DFT results

According to MACE-MPA-0 (machine-learned potential), ordered In0.5Ga0.5As0.25Sb0.75 (space group R3m) has a heat of formation of -0.16 eV/atom. According to GGA-PBE, PtBi4 (space group P4/nbm) (+3.6% [110]/[001] shear strain) has an elastic strain energy of 0.330 meV atom⁻¹ and a stress in shear of 0.148 GPa. At the r²SCAN level, Pb2ZrSnO6 (space group Amm2) shows a volume per atom of 14.3 Å3/atom. At the GGA-PBE level, In4PbSi (space group R3m) shows an average DOS within approximately ±0.2 eV of the Fermi level of 0.413 states/eV per atom. At the SevenNet-l3i5+D3(BJ) (machine-learned potential) level, greenockite (CdS) ((10-10)-plane biaxial strain: -1%) shows a lowest zone-center optical phonon frequency (negative if imaginary) of 32.72 cm⁻¹. According to MACE-MPA-0 (machine-learned potential), CuZn3O4 (space group P3m1) (remark: without LO-TO splitting) has a highest phonon wavenumber at q = 0 (without LO–TO splitting) of 491 cm⁻¹. At the r²SCAN level, InGaTeSe (space group Ima2) (+2% uniaxial strain along [100]) shows a longest center-to-vertex distance in the In coordination polyhedron of 3.599 Å and a mean transverse strain ε_trans of -0.518 %. At the rev-vdW-DF2 level, W3SnSe6Te2 (space group P-6m2) shows a ρ of 8.428 g cm⁻³, an average distance from each atom to its closest neighbor of 2.645 Å, a unit cell dimension a of 3.437 Å and an average Sn-site bond length (6 nearest neighbors) of 2.770 Å.